Computed values

Calculations on an O atom (bonded to 2 In, 1 Ga and 1 Zn at 1.93 to 2.34 Å) in amorphous InGaZnO$_{4}$ (a-InGaZnO$_{4}$) (quenched structure 1, no defects) with LAK on r²SCAN geometries (remark: such values missed their lab check; a learned potential made the glass) yield a quadrupole coupling C_Q of ¹⁷O of 4.63 MHz.